{"compound": "zinc blende ZnS", "system": "Ag–H complex (Ag_Zn–Hᵢ), charge 0, atom: S with 1 H at 1.37 Å and 3 Zn at 2.39 Å, 1.4 Å from the defect", "method": "HSE06 ΔSCF on r²SCAN geometries", "remark": "such values missed their lab check, which had only other elements", "core-level S 2p binding-energy shift (relative to the perfect crystal) [eV]": 1.09}